DFT results

formula	symmetry	system	method	remark	defect formation energy [eV]
InC	Fm-3m, no. 225	neutral B interstitial, 32-atom simulation cell, In-rich chemical potentials	rev-vdW-DF2	doubtful: it includes the strain energy of another functional's geometry	-0.02
lead monoxide	-	neutral missing O atom in a sheet, 36-atom simulation cell, O-rich chemical potentials	SevenNet-l3i5 (machine-learned potential)	-	2.85
Si5GeN8	Pm, no. 6	neutral missing N atom (site 8 of 8), pure-element reservoirs, 28-atom supercell	MACE-MPA-0 (machine-learned potential)	-	4.84
β-Si3N4	P63/m	neutral N vacancy (site 2 of 2), 42-atom cell, N-rich	SevenNet-l3i5+D3(BJ) (machine-learned potential)	-	5.20
MgZn5S3Te3	Pm	neutral Te vacancy (site 2 of 3), 24-atom cell, from the pure elements	PBE+D3(BJ)	doubtful: it includes the strain energy of another functional's geometry	3.52
WMoRu6	P-6m2, no. 187	neutral Mo-on-Ru antisite defect (site 2 of 2), pure-element reservoirs, 24-atom supercell	DFT (PBEsol)	-	0.47
KLaTi2O6	Cm, no. 8	neutral missing O atom (site 1 of 4), pure-element reservoirs, 30-atom supercell	DFT (PBE)	-	5.06
Ru2CoNiAl4	R-3m	neutral Ni vacancy, 32-atom cell, from the pure elements	PET-OMat-S (machine-learned potential)	-	2.18
GaAlAs2	P1	neutral Ga vacancy (site 1 of 2), 32-atom cell, from the pure elements	DFT (PBEsol)	doubtful	3.62
zinc-blende AlAs	F-43m	neutral As interstitial, 54-atom cell, As-rich	DFT (PBEsol)	doubtful: it includes the strain energy of another functional's geometry	3.11
TaWMoSi6	Fmm2, no. 42	neutral missing Si atom (next to 1 Mo, 5 Si, 3 Ta and 1 W), pure-element reservoirs, 27-atom supercell	rSCAN	doubtful: it includes the strain energy of another functional's geometry	2.84
Li2AuGe	F-43m, no. 216	neutral missing Li atom (next to 4 Ge and 4 Li), pure-element reservoirs, 32-atom supercell	PBE+D3(BJ)	doubtful: it includes the strain energy of another functional's geometry	1.28
Cd2ZnS3	Imm2, no. 44	neutral missing Cd atom, pure-element reservoirs, 30-atom supercell	r2SCAN meta-GGA	-	4.48
In3GaSe4	P3m1	neutral Ga vacancy, 32-atom cell, from the pure elements	PBE+D3(BJ)	doubtful	2.14
TiSi2-type RuAl2	-	neutral missing Al atom, 24-atom simulation cell, Ru-rich chemical potentials	DFT (PBEsol)	-	2.35
Mo2S3Se	P3m1, no. 156	neutral S-on-Se antisite defect, pure-element reservoirs, 24-atom supercell	DFT-LDA	doubtful: it includes the strain energy of another functional's geometry	-0.58
YSi2TaO8	I-4m2, no. 119	neutral missing Si atom (site 1 of 2), pure-element reservoirs, 36-atom supercell	DFT (PBE)	doubtful: it includes the strain energy of another functional's geometry	10.42
tungsten sulfoselenide	P-6m2, no. 187	neutral missing W atom (next to 6 S), pure-element reservoirs, 24-atom supercell	DFT (PBE)	doubtful: it includes the strain energy of another functional's geometry	6.06
TiSnS3Se	P3m1, no. 156	neutral missing S atom (site 2 of 3), pure-element reservoirs, 24-atom supercell	PET-OMAD-S+D3(BJ) (machine-learned potential)	-	2.03
Mo2N	P63/mmc	neutral Mo interstitial, 24-atom cell, Mo-rich	DFT (PBE)	doubtful	9.05
MnBi2Te4	R-3m, no. 166	neutral missing Mn atom, biaxially strained by +3% in the (0001) plane, supercell of 28 atoms, pure-element chemical potentials	rev-vdW-DF2	-	0.24
Sc4GaN5	R-3m, no. 166	neutral missing Sc atom (site 2 of 2), pure-element reservoirs, 40-atom supercell	PET-OMat-S (machine-learned potential)	-	8.69
ScTaGe2Te2	P4mm	neutral Te vacancy (5-fold site), 24-atom cell, from the pure elements	DFT-LDA	doubtful: it includes the strain energy of another functional's geometry	2.46
ferroelectric LN	-	neutral missing Nb atom, pure-element reservoirs, 40-atom supercell	DFT (PBE)	doubtful: it includes the strain energy of another functional's geometry	16.56
K2TiF6	P-3	neutral F interstitial, 27-atom cell, from the pure elements	DFT (PBE)	-	0.93
Ge3Si5	Cm	neutral Ge vacancy (site 3 of 3), 32-atom cell, Ge-rich	SevenNet-l3i5 (machine-learned potential)	-	2.29
InAl2N3	P6_3mc, no. 186	neutral missing Al atom (site 1 of 2), pure-element reservoirs, 36-atom supercell	DFT (PBEsol)	-	8.69
In2AlP2As	P-3m1, no. 164	neutral P-on-As antisite defect, pure-element reservoirs, 24-atom supercell	MACE-MPA-0 (machine-learned potential)	-	0.06
WMoSe4	P-6m2, no. 187	neutral missing Mo atom, pure-element reservoirs, 24-atom supercell	SevenNet-l3i5+D3(BJ) (machine-learned potential)	-	3.66
CaAg	Cmcm, no. 63	neutral missing Ca atom, 24-atom simulation cell, Ca-rich chemical potentials	DFT (PBE)	-	1.87
Cs2RbI3	I4/mmm, no. 139	neutral Cs-on-Rb antisite defect, pure-element reservoirs, 30-atom supercell	MACE-MPA-0 (machine-learned potential)	-	-0.12
HfTiVN3	P3m1, no. 156	neutral missing Hf atom, pure-element reservoirs, 24-atom supercell	optB88-vdW	doubtful: it includes the strain energy of another functional's geometry	1.82